Calculated properties

With r2SCAN+U, we obtain for monoclinic Ag2NiO3 (C2/m, monoclinic) a net magnetic moment μ of 0.00 μB per atom.

Calculations on güggenite (Cu2MgO3) with r2SCAN+U+rVV10 yield a net magnetic moment μ of 0.00 μB per atom.

With PBEsol, we obtain for hexagonal Ba5Tl3 (P6_3/mcm, hexagonal) a net magnetic moment μ of 0.00 μB per atom.

Calculations on tetragonal Ca2BeN2 (I4/mmm, tetragonal) with r2SCAN yield a net magnetic moment μ of 0.00 μB per atom.